According to rev-vdW-DF2, LaAsI6 [R3] (remark: doubtful: it includes the strain energy of another functional's geometry) has a ΔE_mix vs. R-3 LaI3 and R-3 AsI3 of 17.40 meV/atom.